When the aqueous cleavage of the Si-N bond of Si(CH3)(OH)2-NHSiH3 (a cluster model of SiCN) by OH⁻ with N(CH3)4⁺ (3 further explicit waters, etchant at 1 mol/L, its parts already together, associative path) is calculated with r2SCAN-D4/SMD//B3LYP-D4 (remark: this method missed its lab check; ωB97M-V's Si-N barriers are far below those from measured etch rates), the free energy of activation ΔG_act (25 °C, max. rise from reactants or any prior minimum) is 63.9 kJ mol⁻¹ and the log10 of the Eyring rate constant per bond (s⁻¹) at 25 °C and 1 M preassociated etchant is 1.6.

When the etch step Cl2(g) → Cl (on 1 Ge) + Cl (on 1 O) (Cl2 breaking its Cl-Cl bond) on bare GeO2 rutile (110) (cell area 1.07 nm²) is calculated with r2SCAN+rVV10 (remark: sensitive to the slab's thickness), the zero-point energy correction to the barrier relative to the adsorbed reactant is 0.00 eV, the ZPE correction to E_TS (referenced to the separated reactants) is 0.02 eV, the ZPE correction to the reactant adsorption energy is 0.02 eV and the ΔZPE of reaction, from isolated reactants to product is 0.04 eV.

We ran r2SCAN+rVV10 on the reaction H2 → H* + H* (dissociative adsorption) on bare α-quartz SiO2(0001), closed by siloxane bridges (1.44 nm² cell) (remark: not checked against measurements) and found that its binding energy of the reactant to the surface (negative if bound) is -0.04 eV and its ΔE from the isolated reactants to the product at the lowest-energy site found is 0.36 eV.

We ran r2SCAN+rVV10 on the band of the Ga-O stretch of O bonded to Ga and Mo (mixed with the Mo-O stretch of O bonded to Ga and Mo; one mode per cell) at the reacting site after the step O-H* + MoO2Cl2 → O-MoO2Cl* + HCl on a-InGaZnO4 with 6.9 surface OH sites per nm² (1.2 nm² surface cell) (remark: one small patch, and a learned potential made the glass; the product may have lower forms) and found that its average length of the stretching bonds is 1.827 Å and its Cartesian interatomic force constant along the bond is 12.7 eV/Å².

When a silver-for-hafnium substitution in HfZrO4 (HZO) in #7 (polar orthorhombic phase, Hf and Zr in alternate (001) planes, charge 0, spin 1/2, about C1 symmetry, nucleus: Zr with 7 O at 2.09 to 2.26 Å, 2.09 Å from the atom with the most spin) is calculated with PBEsol on HSE06 geometries (remark: hardly checked against measurements for such a metal; the isotropic part lacks core polarization), the ⁹¹Zr anisotropic hyperfine coupling constant b (A∥ = a + 2b) is -0.75 MHz.

When a Ge DB backed by three Ge atoms near the Ge(001)/HfO2 interface (0.7 Å into the Ge from interface 2, the lower (001) face of Ge against HfO2, total charge +1, reaction: Ge-H → bare Ge + H in a nearby bond) is calculated with HISS + transition-state theory with a kT/h prefactor (remark: one path at one site in one model; an end point may not be fully relaxed; the path dips below its end; a carrier stays in the bands, so the reacting atoms have another charge; not checked against measurements), the log10(k_rev/s⁻¹) with zero-point energy correction at 125 °C is 8.7 and the log10(k_rev/s⁻¹) with zero-point energy correction at 400 °C is 10.6.

We ran r2SCAN meta-GGA on a Zn atom (neighbours O at 1.88, 1.98 and 2.27 Å; nearest metal Zn at 2.66 Å; 2.97 Å from the defect) with the most spin in its sphere at an O vacancy holding one H (charge 0; as H on metal; the missing O was bonded to 1 Ga and 3 Zn; nearest metals Zn at 1.9 Å, Zn at 2.1 Å, Ga at 2.1 Å, Zn at 3.0 Å and Ga at 3.3 Å) in non-crystalline Ga-Zn oxide of metal composition Ga:Zn = 1:1 (remark: not checked against measurements; a learned potential made the glass; the structure isn't a minimum in HSE06; it may ionize in a larger cell; the isotropic part lacks core polarization; this form is never the stable one in HSE06) and found that its a_iso(⁶⁷Zn) is 568 MHz, its ⁶⁷Zn HFC tensor principal value of least magnitude is 561 MHz, its ⁶⁷Zn hyperfine coupling A_yy (intermediate-magnitude principal value) is 561 MHz and its ⁶⁷Zn hyperfine tensor eigenvalue of greatest magnitude is 584 MHz.

We ran RPBE//r2SCAN+rVV10 on the etch reaction ZnF2(s) + CH3CN(g) → ZnF2(CH3CN)(g) of ZnF2(s) in P42/mnm (remark: only r2SCAN+rVV10 has a lab check's verdict) and found that its ΔE_overall per atom removed is 0.88 eV.

We ran r2SCAN+rVV10 on the reaction W-O + HCl → W-Cl + H-O of one molecule with one W-O bond in amorphous phase of WO3 (at one 1.7 Å bond picked for a low transition state, with the attacked W bonded to 4 O, and the leaving O to 1 W, in the product) (remark: a learned potential made the glass; other bonds change too; its cells are open ones, with large voids; the molecule splits at another bond first; the attacked bond doesn't fully break) and found that its leaving-group distance d(W–O_lg) at the attacked W is 1.84 Å, its separation between the W under attack and the incoming molecule's Cl is 2.78 Å, its Cl(molecule)–H(transferred) distance is 4.09 Å and its distance between the leaving O and the transferred H is 0.98 Å.

We ran rev-vdW-DF2 on RhCl(CO)2 adsorbed on a MnP-type RhSi(011) slab (axes b < a < c), Si-terminated and precovered with 7.6 I per nm² (supercell area of 1.58 nm²) (remark: this method missed its lab check on clean surfaces; it may split as it lands; it binds differently on the clean surface) and found that its change in E_ads with respect to the pristine surface (positive = less strongly bound) is 2.22 eV.

When oxygen vacancy with incorporated hydrogen near the interface of amorphous SiO2 on amorphous InGaZnO4, model 2 (in the amorphous InGaZnO4, 3.2 Å away from interface 1) is calculated with r2SCAN meta-GGA (remark: one site in one model; the defect moves or rebonds away from this site; an unsure charge correction; a lower structure may be missing; the passivant doesn't stay bonded at the defect; includes a wider rearrangement of the stack; not checked against measurements), the energy to release H to an interstitial site 5.0 Å into amorphous InGaZnO4, Fermi level at the VBM of amorphous InGaZnO4 is 0.02 eV, the E_b(H) referenced to H interstitial 5.0 Å inside a-InGaZnO4, bound > 0, E_F = midgap of a-InGaZnO4 is 0.02 eV and the E_bind (> 0 if bound) relative to interstitial H 5.0 Å into amorphous InGaZnO4, E_F at CBM (a-InGaZnO4) is 0.02 eV.

When interstitial C in 3C-SiC in F-43m (net spin 1 μB at charge +1 and 2 μB at charge 0) is calculated with HSE06 hybrid DFT (remark: the spin is unsure; such values missed their lab check), the emission bandwidth at 0 K for hole capture by a center of charge 0 is 0.45 eV.